First-principles data

1. NH3/Pt(111), clean surface, not dissociated, surface concentration 0.94E14 cm-2: r²SCAN+rVV10 shortest N_ads–Pt_surf bond distance 2.10 Å, largest Δd(N-H) on adsorption 0.003 Å
2. amorphous Si3N4 surface with 4.3 NH2 nm⁻² and 4.3 NH nm⁻², HfI4 adsorbed on a full inhibitor layer of acetylacetone (enol) (bound by Hacac + NH2* → C5H7O2* + NH3; 3.4 per nm²), surface cell area 1.16 nm²: optB88-vdW//r²SCAN+rVV10 (remark: not checked against measurements; one patch of a glass that a learned potential made; the slab has a lower form) energy of molecular adsorption, with negative values meaning bound -1.57 eV
3. amorphous InGaZnO4 cooled from the melt at 270 K/ps, In atom (with a share of the trapped electrons; neighbours O at 2.05, 2.12, 2.17 and 2.18 Å; nearest metal In at 3.05 Å; 4.28 Å from the defect) at interstitial H (charge -1; as a hydroxyl; nearest metals Zn at 2.3 Å, In at 2.5 Å, In at 2.6 Å, In at 2.7 Å and In at 2.9 Å): LAK on r²SCAN geometries (remark: such values missed their lab check, which had only other elements; a learned potential made the glass; metals trap two of the electrons, and in HSE06 such forms are almost never as stable as charge +1) C_Q(¹¹⁵In) 275 MHz, EFG asymmetry parameter η 0.44
4. (2×1)-reconstructed Si0.5Ge0.5(100) with each dimer atom capped by one Cl, reaction Cl* + Ge2H6 → H* + GeH2(GeH3)Cl, surface cell area 1.22 nm²: rev-vdW-DF2//r²SCAN+rVV10 (remark: not checked against measurements; one random arrangement of the alloy) adsorbed-product state energy with respect to the isolated reactants 0.07 eV, reaction energy to the fully separated products, referenced to the separated reactants 0.21 eV, product desorption energy 0.14 eV
5. gaseous SnMe3(OMe), name: methoxotrimethyltin: binary-encounter-Bethe (BEB) theory on Hartree-Fock orbitals with an ωB97M-V threshold (remark: not checked against measurements) 10 eV total electron ionisation (EI) cross-section 0.126 Å², 12 eV total electron ionisation (EI) cross-section 0.626 Å², 15 eV total electron ionisation (EI) cross-section 1.90 Å², 20 eV total electron ionisation (EI) cross-section 5.74 Å², 30 eV total electron ionisation (EI) cross-section 11.3 Å², 50 eV total electron ionisation (EI) cross-section 15.9 Å²
6. Zn2SnO4 (space group P4122), Ca on Zn's site, on the 4c site with 4 O neighbours at a mean 1.99 Å: DD-RSH-CAM (remark: this charge state isn't settled) nearest-neighbor Ca-O distance (charge state +1) 2.12 Å, displacement of Ca from the lattice site in charge state +1 0.21 Å, nearest-neighbor Ca-O distance (charge state 0) 2.16 Å, displacement of Ca from the lattice site in charge state 0 0.02 Å
7. gaseous Hf(NMe2)2(OMe), name: bis(dimethylamido)(methoxo)hafnium: r²SCAN-D4//ωB97X-D3(BJ) (remark: not checked against measurements) first vertical ionization energy 5.79 eV, AIE 5.48 eV, electron affinity (vertical) 0.06 eV, adiabatic electron affinity Eea 0.08 eV, anion vertical detachment energy 0.24 eV
8. Hf_Co in CoSi2(111) (Si-terminated, site depth 0.7 Å): r²SCAN+rVV10 on rescaled rev-vdW-DF2 geometries (remark: the same calculation in rev-vdW-DF2 missed its lab check on pure metals; the thin clean slab is slightly more stable with its upper planes slid; reference state: a host atom moved far off its site) segregation energy relative to the equivalent site 3.8 Å below the surface (negative if this site is favored) -0.92 eV